Simulation summary

We ran r2SCAN+rVV10 on a freestanding (-111)-oriented monoclinic HfO₂ (P21/c) thin film with a thickness of 5 cation layers (with 4 × (O replaced by NH) on each face per 44 Å² cell) (remark: not checked against measurements) and found that its mean N–cation distance for 4-fold cation-coordinated N inside the film is 2.13 angstrom and its average net Bader charge of nitrogen atoms bonded to 4 cations within the film is -1.68 e.